DFT results

Calculations on Lu2BaO4 (Fd-3m, No. 227) with r2SCANh yield a calculated E_gap of 4.2 eV.

Calculations on InPaO4 (C2/c) with r2SCAN+rVV10 yield a calculated Eg^dir of 3.46 eV.